With r2SCAN+U+rVV10, we obtain for Cs2LiCrI6 (P-3m1) an I-site Vzz of 37.8 ×10²¹ V/m², an I quadrupolar asymmetry parameter ηQ of 0.18, a modulus of the iodine nuclear quadrupole coupling e²Qq/h of 629 MHz and a highest-frequency I NQR line of 188 MHz.